Calculated properties

Cu6B12O25 [C2] by r2SCAN+U → maximum local moment m_max 1.27 Bohr magnetons, saturation magnetic polarisation Js 0.00 T, energy of the lowest non-ferromagnetic order relative to the ferromagnetic state -3 meV per magnetic atom
trigonal CrNi2Ir [No. 152] by r²SCAN → formation energy from the elements -0.08 eV per atom
Cu2MgSiTeSe3 [Cm] by HSE06 → calculated band-gap energy 1.78 eV
cubic Cd3ZnTe4 [No. 215] by r2SCAN+rVV10 → mean atomic volume 32.9 Å³ per atom
orthorhombic SrCo2NbN3 [No. 65] by r²SCAN (remark: the magnetic order is undecided) → magnetization M 0.53 Bohr magnetons per atom
hexagonal Ba2GaO3 [No. 186] by r²SCAN → calculated lowest direct bandgap 1.18 eV
tetragonal Ba3Cu2O5 [No. 123] by r²SCAN → density 6.28 g/cm³, energy above the convex hull of competing phases 165 meV per atom, cohesive energy 4.70 eV per atom
rhombohedral CrSn3P4 [No. 166] by r2SCAN+rVV10 (remark: the magnetic order is undecided) → magnetization M 0.46 Bohr magnetons per atom
orthorhombic Ba2AgTaO5 [No. 52] by r²SCAN → density 7.45 g/cm³, energy above the convex hull of competing phases 13 meV per atom, cohesive energy 5.95 eV per atom
monoclinic La2SnO4 [No. 4] by r2SCAN+rVV10 → mean atomic volume 17.4 Å³ per atom
monoclinic Ge2MoS7 [No. 3] by r²SCAN → magnetization M 0.00 Bohr magnetons per atom
tetragonal Hf2Co2Al [No. 127] by r²SCAN → magnetization M 0.00 Bohr magnetons per atom
Mn3Ni2Be20Al5 [I-4m2] by r²SCAN → shear modulus G 145.9 GPa, modulus of elasticity 320 GPa
zinc-blende GeSi [F-43m] by r²SCAN → density 3.92 g/cm³, cohesive energy 4.26 eV per atom
tetragonal GeRuSiO6 [No. 102] by r²SCAN → mean atomic volume 9.2 Å³ per atom
monoclinic MgAl2O4 [No. 11] by r²SCAN → magnetization M 0.00 Bohr magnetons per atom
YZr2NbO8 [I-42m] by r²SCAN → mean atomic volume 11.8 Å³ per atom
tetragonal TiFe2Ga4 [No. 139] by r²SCAN → mean atomic volume 15.7 Å³ per atom
trigonal ZnAuF3 [No. 157] by r²SCAN → magnetization M 0.00 Bohr magnetons per atom
ZrSnGe [I41/amd] by r²SCAN → formation energy from the elements -0.48 eV per atom
NdTiTe3 [Pnma] by HSE06+D3 (remark: 4f moments left out; the magnetic order is undecided) → magnetization M 0.21 Bohr magnetons per atom
tetragonal CuNbPtS4 [No. 82] by r²SCAN → formation energy from the elements -0.62 eV per atom
triclinic Y6TiF22 [No. 2] by r2SCAN+rVV10 → mean atomic volume 12.9 Å³ per atom
monoclinic ZnSn2Sb2 [No. 5] by r2SCAN+rVV10 → formation energy from the elements -0.06 eV per atom
orthorhombic Mg2CoO4 [No. 65], double counting: following, bands: pbesol, kelvin: 600 by PBEsol+DMFT at 600 K → relative spectral weight of the magnetic ions at the poorer edge of that gap 78 %
YMnB2 [Pnma], no spin by r²SCAN → mean atomic volume 11.5 Å³ per atom
orthorhombic ZrWO4 [No. 63] by r²SCAN → mean atomic volume 12.3 Å³ per atom
Mn2O2(BO3) [Cmcm] by HSE06 → density 4.28 g/cm³, energy above the convex hull of competing phases 142 meV per atom
monoclinic AuGeNbO5 [No. 14] by r²SCAN → mean atomic volume 13.4 Å³ per atom
YNb2O6 [Pnma] by r²SCAN → calculated band-gap energy 0.00 eV
orthorhombic LaMg2GaO5 [No. 63] by r²SCAN → formation energy from the elements -2.82 eV per atom
BaTiO [P2] by r²SCAN (remark: the magnetic order is undecided) → maximum local moment m_max 0.18 Bohr magnetons, saturation magnetic polarisation Js 0.02 T, abs(P(EF)) 1 %, energy of the lowest non-ferromagnetic order relative to the ferromagnetic state -3 meV per magnetic atom